DFT results

[PET-MAD-S 1.6 (machine-learned potential)] SrAlSn (#194): formation energy = -0.53 eV/atom
[PBE] Hg₂ZnSeTe₂ (#119): formation energy = -0.27 eV/atom
[LDA] Nb2VSn (Ama2) (remark: doubtful: it includes the strain energy of another functional's geometry): formation energy = -0.10 eV/atom
[PBEsol] L12 TiNi3 (Pm-3m): formation energy = -0.50 eV/atom [measured: TiNi3 (DO24, P63/mmc): formation enthalpy -140 kJ/mol]